Calculated properties

compound	symmetry	case	functional	result
SrBi2O6	P-31m	neutral Sr-on-Bi antisite, 27-atom cell, from the pure elements	r2SCAN	E_form 2.29 eV
ZnHgSeTe	No. 1	Cu substitutional on Zn (next to 2 Se and 2 Te), substituted fraction x = 1/8	HSE06	computed maximum gap around the Fermi energy 0.657 eV; computed highest occupied to lowest unoccupied eigenvalue gap 0.000 eV
SrCoGe2	R-3m	(11-20) surface, 4.0 Å film	PBEsol	magnetic moment 0.00 μ_B/atom
LiH2N	-	neutral H vacancy in a sheet, 48-atom cell	r2SCAN	computed maximum gap around the Fermi energy 2.029 eV; computed highest occupied to lowest unoccupied eigenvalue gap 1.419 eV
VTi3C3	No. 63	neutral Ti vacancy (site 2 of 2), 28 atoms per supercell, pure elements as reference	PET-OMat-S (machine-learned potential)	E_form 6.51 eV
Cu6PdPt	No. 123	Ni substitutional on Pd, substituted fraction x = 1/4	r2SCAN	unit-cell edge length a 3.665 Å; lattice parameter c 7.323 Å; mean distance between the dopant and its 12 nearest neighbours 2.541 Å; ΔV/V (per-atom volumes) -1.172 %
GaAl4AsSb4	Imm2	(100) surface, 8.6 Å film	r2SCAN	ionization potential 5.16 eV
ordered Ba0.5Ca0.5	No. 129	(001) surface, 9.0 Å thick layer	HSE06	electronic DOS in a window of about ±0.2 eV centered on the Fermi energy 1.011 states/eV per atom